Computed values

WC predicts that tetragonal Ga₂Ir₂Mg [P4/mbm, tetragonal] (at 6 GPa) has a density of states within about 0.2 eV of the Fermi energy of 0.243 states/eV per atom. HSE06 predicts that trigonal Mg₃Pb₃SSe₅ [P3m1, trigonal] has an electron effective mass m* of 0.36 m_0.